{"formula": "ordered Mg1.5Zn0.5Sn", "sg": "Ibam", "xc": "r2SCAN meta-GGA", "computed band gap in the presence of spin-orbit coupling [eV]": 0.00}